First-principles data

Compound; Symmetry; Case; Functional; Result
FrAg2CuSe2; C2/m; neutral Ag vacancy, 24-atom cell; hybrid DFT (HSE06); "calculated largest spacing between adjacent energy levels near the Fermi level 2.375 eV; calculated E_LUMO − E_HOMO 0.058 eV; total magnetic moment per cell 1 Bohr magnetons; maximum site-projected spin moment 0.211 Bohr magnetons"
V6MnIn; Pm-3; neutral Mn vacancy, 32-atom cell; DFT (PBEsol); electronic DOS in a window of about ±0.4 eV centered on the Fermi energy 1.070 states/eV per atom